First-principles data

- ordered BiNbTe₁.₅Se₂.₅ [Pm]: PBE+D3(BJ) (remark: doubtful: the cell and its end members may not have kept one structure) mixing energy relative to BiNbTe₄ and BiNbSe₄ in the Pmn21 structure 4.366 meV atom⁻¹